Q: What does rVV10 give for ZnSnO3 in C2/m, No. 12 (remark: without LO-TO splitting)?
A: The maximum zone-center phonon frequency (no LO-TO splitting) is 632 cm⁻¹.